DFT results

## amorphous SiO₂ surface with 4.1 OH groups per square nanometer, reaction O-H* + SiH3Cl → O-SiH3* + HCl (first ligand exchange), 1.45 nm² cell
transition-state theory on HSE06-D3(BJ)//r²SCAN+rVV10 with a ωB97M-V cluster correction results
remark: r2SCAN+rVV10 missed its lab check on barriers; one patch of a glass that a learned potential made
log10 of the rate of crossing the barrier in s⁻¹ (from the gas at 1 Torr, per free site, 100 °C): -6.4
log10 of the rate of crossing the barrier in s⁻¹ (from the gas at 1 Torr, per free site, 200 °C): -4.9
log10 of the rate of crossing the barrier in s⁻¹ (from the gas at 1 Torr, per free site, 300 °C): -3.8
log10 of the rate of crossing the barrier in s⁻¹ (from the gas at 1 Torr, per free site, 400 °C): -3.1
log10 of the rate constant of crossing the barrier in s⁻¹ (from the adsorbed state, 100 °C): -3.8
log10 of the rate constant of crossing the barrier in s⁻¹ (from the adsorbed state, 200 °C): -0.6

## monoclinic HfO₂ (P2₁/c, monoclinic), Nb–F defect pair (Nb_Hf–F_O), charge -1, spin 1/2, on the O site with 3 Hf at a mean 2.08 Å, about C1 symmetry, nucleus: Nb with 6 O at 2.10 to 2.28 Å and 1 F at 2.24 Å, part of the defect and with the most spin
PBEsol on HSE06 geometries results
remark: not checked against measurements; this charge is never the stable one; the sign means little, as η is near 1
quadrupole coupling eQVzz/h of ⁹³Nb: 32.2 MHz

## zinc-blende GaSb, vacancy–Si defect pair (Va_Sb–Si_Sb), charge 0
r2SCAN meta-GGA results
Bader charge of Ga (one atom 1.8 Å from the defect's centre): 0.24 e
Bader charge of Ga (mean over 2 atoms 3.2 Å from the defect's centre): 0.24 e
Bader charge of Ga (one atom 3.3 Å from the defect's centre): 0.28 e
Bader charge of Sb (one atom 3.5 Å from the defect's centre): -0.30 e
Bader charge of Ga (one atom 3.8 Å from the defect's centre): 0.29 e
Bader charge of Ga (one atom 4.1 Å from the defect's centre): 0.21 e

## baddeleyite (ZrO₂), C dopant on an O site (C_O), threefold O site, charge -2, no free-carrier scattering, averaged over directions
HSE06 (partly with r²SCAN force constants) + T-matrix and Boltzmann transport results
remark: the same calculation in r2SCAN missed its lab check on dopants that give free carriers; the defect's scattering is probably a little low; the host's anharmonic force constants fit less well than usual
lattice thermal conductivity at 300 K (1e17 defects/cm³): 10.6 W/(m K)
lattice thermal conductivity at 300 K (1e18 defects/cm³): 10.6 W/(m K)
lattice thermal conductivity at 300 K (1e19 defects/cm³): 10.4 W/(m K)
lattice thermal conductivity at 300 K (1e20 defects/cm³): 9.16 W/(m K)
lattice thermal conductivity at 300 K (1e21 defects/cm³): 5.60 W/(m K)